DFT results

## La3Al3Ga2SnO14 (P321)
SCAN results
remark: doubtful: it includes the strain energy of another functional's geometry
energy of mixing from La3Ga5SnO14 and La3Al5SnO14 in the P321 structure: 6.997 meV/atom

## SnGa4AlLa3O14 (P3)
GGA-PBEsol results
energy of mixing from La3Ga5SnO14 and La3Al5SnO14 in the P321 structure: 0.374 meV/atom